NiIr$_2$HfSi$_4$ in Pm
functional: DFT (PBE)
formation energy from the elements: -0.4 eV per atom

MoGeSi in Cmmm, -2.4% uniaxial strain along [001]
functional: PET-MAD-S 1.6 (machine-learned potential)
energy relative to the unstrained structure: 10.55 meV/atom
uniaxial tensile stress (negative in compression): -9.922 GPa

ZrHf$_3$O$_8$ in P$\bar{4}$2m
functional: DFT (PBE)
unit-cell parameter a: 5.087 Å
c-axis length: 5.241 Å
density: 9.238 g/cm^3
avg. NN distance r$_{NN}$: 2.063 Å

anatase TiO2 in I41/amd, +4.5% shear strain between [110] and [001]
functional: DFT (PBEsol)
theoretical direct band gap: 2.417 eV
lab value: unstrained TiO2 (anatase, I41/amd): smallest direct gap 3.5 eV